DFT results

NaGdAg3Ir3(SO4)8 (space group #5), (100) facet by r2SCAN meta-GGA (remark: perhaps lowered by a distortion) -> surface energy γ 0.49 J/m^2
Nb2NSe2 (space group #186), (0001) facet by r2SCAN+rVV10 -> surface energy γ 0.20 J/m^2
Sb(BF4)F4 (space group Cmcm), (010) surface by r2SCAN+rVV10 -> surface energy γ 0.11 J/m^2
TaNi4IrAuTe2 (space group C2/m), (100) surface, no spin by r2SCAN meta-GGA -> surface energy γ 0.24 J/m^2
PdSn (space group #62), (011) facet by r2SCAN meta-GGA -> surface energy γ 0.98 J/m^2
MoB2S4 (space group #156), (11-20) facet by r2SCAN+rVV10 -> surface energy γ 1.68 J/m^2
LaPt3Se4 (space group Pm-3n), (221) surface by DFT-LDA -> surface energy γ 0.83 J/m^2
V2CP2 (space group P63/mmc), (0001) surface by DFT (PBEsol) -> surface energy γ 1.11 J/m^2
alpha′-tetraphosphorus triselenide, (111) facet by r2SCAN+rVV10 -> surface energy γ 0.16 J/m^2
PbLa3Sb4Se4S8 (space group P1), (101) surface by r2SCAN+rVV10 -> surface energy γ 0.38 J/m^2
Cd(SH)Br (space group #186), (20-21) facet by r2SCAN+rVV10 -> surface energy γ 0.32 J/m^2
Nd2Re3B6 (space group C2/c), (11-2) surface by r2SCAN meta-GGA -> surface energy γ 2.06 J/m^2